Formula & Symmetry & Case & Functional & Remark & Result \\
\hline
C$_{6}$H$_{18}$Si$_{2}$S & C2/c, #15 & - & SG4 & doubtful & hole mass (harmonic mean over directions) 7.321 m_e \\
Sr$_{2}$CuO$_{3}$ & Immm, #71 & -1.5% (100) biaxial strain & BEEF-vdW & - & density of states within about 0.2 eV of the Fermi level 0.127 states/eV per atom; energy relative to the unstrained cell 5.616 meV/atom; mean in-plane stress, positive in tension -3.846 GPa \\